Calculated properties

crystal & space group & system & theory & ΔE_H* (anion site) [eV] \\
\hline
Na4Fe5Ge7O24 & P1 & (1-10) surface, on: anion & r2SCAN+U & -2.38 \\
NiFe5O9 & P-1 & (001) surface, on: anion & r2SCAN+U & -1.79 \\
RbBiSiO5 & Pna21 & (100) surface, on: anion & r²SCAN & -2.18 \\
(210)-oriented orthorhombic permanganate of potash surface & Pnma, no. 62 & on: anion & r2SCAN+U & -1.33 \\
(010)-oriented Cs$_{8}$Mo$_{3}$O$_{16}$As surface & P-1 & on: anion & r2SCAN+U & -2.64 \\
NaBiSiO5 & Pnma & (110) surface & r²SCAN & -3.20 \\
(100)-oriented IrBa$_{4}$O$_{7}$ surface & C2 & - & r²SCAN & -1.28 \\
CoSc9Ga2Ta3Nb9O48 & P1 & (010) surface & r²SCAN & -1.51 \\
(110)-oriented Ti$_{2}$NiCuBa$_{4}$O$_{12}$ surface & C2/m & - & r²SCAN & -2.57 \\